Simulation summary

r²SCAN+rVV10 gives WReSe3Te [Imm2, no. 44] a largest single-site spin moment (m_max) of 0.926 μ_B.

DFT (PBE) gives Ca2Cd2O3S [P4/mmm, no. 123] (remark: doubtful) a near-Fermi-level density of states (DOS, window half-width ≈ 0.2 eV) of 0.012 states/eV per atom.

DFT (PBEsol) gives a nanosheet of InTe (biaxial in-plane strain ε = +2%) an ionization potential (IP) of 5.4 eV.

PET-OMat-S (machine-learned potential) gives a sheet of Cu2WS4 a lowest ω_opt(Γ) (< 0 if imaginary) of 89.70 1/cm.